monoclinic tantalum niobium germanide TaNbGe4 (space group C2/m, monoclinic)
functional: HSE06
calculated bandgap energy: 0.00 eV